formula & symmetry & functional & remark & highest Γ-point phonon frequency [cm⁻¹] \\
\hline
orthorhombic CsKSe$_{3}$ & Cmc2$_{1}$, No. 36 & r2SCAN+rVV10 & without LO-TO splitting & 257 \\
tetragonal KMgCl$_{3}$ (potassium magnesium trichloride) & P4/mbm, No. 127 & DFT-r2SCAN & without LO-TO splitting & 286 \\
rhombohedral Cs$_{4}$CaMg$_{3}$F$_{12}$ & R$\bar{3}$m, No. 166 & DFT-r2SCAN & without LO-TO splitting & 547 \\
trigonal Al$_{2}$Si$_{2}$O$_{7}$ & P$\bar{3}$1m, No. 162 & DFT-HSE06 & without LO-TO splitting & 1210 \\
Na2Ti4O9 & C2/m & DFT-r2SCAN & without LO-TO splitting & 875 \\
orthorhombic AgC$_{4}$N$_{3}$ (silver(I) tricyanomethanide) & Ima2, No. 46 & r2SCAN+D4 & without LO-TO splitting & 2303 \\
orthorhombic Na$_{2}$Mg(PO$_{4}$)F & Pbcn, No. 60 & DFT-r2SCAN & without LO-TO splitting & 1168 \\
calcite-type InBO3 & R-3c & DFT-r2SCAN & without LO-TO splitting & 1239 \\
triclinic BiPS$_{4}$ (bismuth tetrathiophosphate) & P$\bar{1}$, No. 2 & r2SCAN+D4 & without LO-TO splitting & 580 \\
monoclinic S$_{2}$I$_{2}$ & C2, No. 5 & DFT-r2SCAN & without LO-TO splitting & 494 \\
NaTl2ScF6 & Fm-3m & r2SCAN+rVV10 & without LO-TO splitting & 519 \\
LiBeSb & F-43m & DFT-HSE06 & without LO-TO splitting & 468 \\
BiTeCl & Pnma & r2SCAN+rVV10 & without LO-TO splitting & 203 \\
WMo4Te4Se6 & Cm & DFT-PBEsol & without LO-TO splitting & 337 \\
CsIO2F2 & Pca21 & r2SCAN+rVV10 & without LO-TO splitting & 849 \\
orthorhombic SrMgGe & Pnma, No. 62 & DFT-r2SCAN & without LO-TO splitting & 252 \\
Rb2WO4 & Cmcm & DFT-r2SCAN & without LO-TO splitting & 942 \\
rhombohedral Pb$_{3}$S$_{2}$I$_{2}$ & R$\bar{3}$m, No. 166 & r2SCAN+rVV10 & without LO-TO splitting & 230 \\
BaSiF6 & R-3m & r2SCAN+rVV10 & without LO-TO splitting & 720 \\
tetragonal CuBeAlTe$_{3}$ & I$\bar{4}$2d, No. 122 & DFT-r2SCAN & without LO-TO splitting & 470 \\
trigonal RbBe$_{2}$F$_{5}$ & P321, No. 150 & r2SCAN+rVV10 & without LO-TO splitting & 985 \\
TlAcTe2 & P63/mmc & r2SCAN+rVV10 & without LO-TO splitting & 139 \\
orthorhombic K$_{2}$LiNbO$_{4}$ & Amm2, No. 38 & DFT-r2SCAN & without LO-TO splitting & 821 \\
Sn3Se2Br2 & C2/m & r2SCAN+rVV10 & without LO-TO splitting & 164 \\